DFT results

CoB (I4_1/amd, tetragonal); r2SCAN meta-GGA; mean net atomic charge of Co from Bader analysis: 0.28 e; mean net atomic charge of B from Bader analysis: -0.28 e
Ga3Ni4Ca2Ge (P-4m2, tetragonal); r2SCAN meta-GGA; Ca 3d projected DOS at the Fermi level (states/eV per Ca atom): 0.39; Ni 3d projected DOS at the Fermi level (states/eV per Ni atom): 0.58; Ga 4s projected DOS at the Fermi level (states/eV per Ga atom): 0.063; Ga 4p projected DOS at the Fermi level (states/eV per Ga atom): 0.48; Ge 4s projected DOS at the Fermi level (states/eV per Ge atom): 0.029; Ge 4p projected DOS at the Fermi level (states/eV per Ge atom): 0.51
Ir2CaP (I4_1/amd, tetragonal); r2SCAN meta-GGA; Fermi-level density of states g(EF) in the presence of SOC: 0.23 per eV per atom; E_coh with spin-orbit coupling: 5.41 eV atom⁻¹
Rh2Ni2Co3 (C2/m, monoclinic); r2SCAN meta-GGA; Co 3d projected DOS at the Fermi level (states/eV per Co atom): 0.89; Ni 3d projected DOS at the Fermi level (states/eV per Ni atom): 0.75; Rh 4d projected DOS at the Fermi level (states/eV per Rh atom): 0.56
CoLi2Na2TeO6 (C2, monoclinic); r2SCAN+U shifted to the HSE06 gap; refractive index at 589 nm approximately along c*: 1.78; n (λ = 589 nm, E at 3° to a): 1.83; n (E ∥ b, λ = 589 nm): 1.84
Li4Pt (I4/m); r2SCAN meta-GGA; spectral width of the hyperbolic regime: 0.00 eV; average interband ε₂ between 800 and 2500 nm: 31
AuNiO2 (P6_3/mmc, hexagonal); r2SCAN+U; average interband ε₂ between 800 and 2500 nm: 6.5
CdCeTlBr6 (P-31c, trigonal); r2SCAN+U; energy separation between the spin-up and spin-down valence band maxima: 0.81 eV; fully spin-polarised energy range at the bottom of the conduction band: 0.54 eV